Simulation summary

formula  case  functional  remark  result
OH-terminated amorphous SiO2 (4.1 OH nm⁻²)  reaction O-[C5H10F3Si]* + Ru(EtCp)2 → O-Ru(EtCp)* + [C5H10F3Si]EtCp (Ru(EtCp)2 = bis(ethylcyclopentadienyl)ruthenium) at a full inhibitor layer of (dimethylamino)dimethyl(3,3,3-trifluoropropyl)silane (bound by SiMe2(C2H4CF3)(NMe2) + H* → SiC5H10F3* + C2H7N; 2.1 per nm²), 1.45 nm² of surface per supercell  rev-vdW-DF2//r2SCAN+rVV10  not checked against measurements; a higher saddle may lie on the way; one patch of a glass that a learned potential made; the slab has a lower form  E_TS relative to the separated reactants 2.71 eV; activation energy from the adsorbed state 3.39 eV
clean TiN(100)  reaction GaMe3 → GaMe2* + Me* (GaMe3 = trimethylgallium) at a full inhibitor layer of aniline (bound by aniline → C6H6N* + ½ H2; 4.5 per nm²), 1.78 nm² of surface per supercell  r2SCAN+rVV10  not checked against measurements; from a constrained structure, not a true saddle  E_TS relative to the separated reactants 1.60 eV; activation energy from the adsorbed state 2.10 eV; ΔE_TS = E_TS(with inhibitor) − E_TS(without inhibitor), best site on each surface 1.80 eV
bare amorphous HfO2  reaction [C2H6N]* + Ru(tmm)(CO)3 → [C2H6N]Ru(tmm)(CO)2* + CO (Ru(tmm)(CO)3 = tricarbonyl(trimethylenemethane)ruthenium) at a full inhibitor layer of (dimethylamino)trimethylsilane (bound by SiMe3(NMe2) → SiC3H9* + C2H6N*; 0.8 per nm²), 1.19 nm² cell  HSE06-D3(BJ)//r2SCAN+rVV10  not checked against measurements; an unconfirmed saddle; one patch of a glass that a learned potential made  E_TS relative to the separated reactants 1.21 eV; activation energy from the adsorbed state 2.33 eV
bare Ru(0001)  reaction [C12H28NSi]* + Ru(EtCp)2 → EtCp* + [C12H28NSi]Ru(EtCp)* (Ru(EtCp)2 = bis(ethylcyclopentadienyl)ruthenium) at a full inhibitor layer of (dimethylamino)dimethyl(octyl)silane (bound by SiMe2(nOct)(NMe2) → SiC12H28N* + ½ H2; 1.9 per nm²), 1.57 nm² cell  rev-vdW-DF2//r2SCAN+rVV10  not checked against measurements; from a constrained structure, not a true saddle  E_TS relative to the separated reactants 3.73 eV; activation energy from the adsorbed state 4.58 eV
clean (111) surface of copper  reaction [C4H9S]* + HfCp2Me2 → Me* + [C4H9S]Hf(C5H5)2Me (HfCp2Me2 = bis(cyclopentadienyl)dimethylhafnium) at a full inhibitor layer of butanethiol (bound by BuSH → C4H9S* + ½ H2; 6.1 per nm²), less one molecule per cell,, 1.48 nm² of surface per supercell  rev-vdW-DF2//r2SCAN+rVV10  not checked against measurements; a structure isn't fully relaxed; from a constrained structure, not a true saddle  E_TS relative to the separated reactants 3.54 eV; activation energy from the adsorbed state 4.04 eV
clean (110) surface of molybdenum  reaction MoO2Br2 → MoOBr2* + O* at a full inhibitor layer of butanethiol (bound by BuSH → C4H9S* + ½ H2; 5.9 per nm²), 1.54 nm² of surface per supercell  r2SCAN+rVV10  not checked against measurements; from a constrained structure, not a true saddle; the inhibitors move aside, over an unknown barrier; the top may be a constrained point on the way into the layer  E_TS relative to the separated reactants 1.44 eV; ΔE_TS = E_TS(with inhibitor) − E_TS(without inhibitor), best site on each surface 7.01 eV
clean (110) surface of tungsten  reaction Si(OH)(OtBu)3 → Si(OtBu)3* + OH* (Si(OH)(OtBu)3 = tris(tert-butoxy)(hydroxy)silane) at a full inhibitor layer of aniline (bound by aniline → C6H6N* + ½ H2; 2.7 per nm²), 1.48 nm² of surface per supercell  r2SCAN+rVV10  not checked against measurements; from a constrained structure, not a true saddle  E_TS relative to the separated reactants 0.63 eV; activation energy from the adsorbed state 1.76 eV; ΔE_TS = E_TS(with inhibitor) − E_TS(without inhibitor), best site on each surface 2.60 eV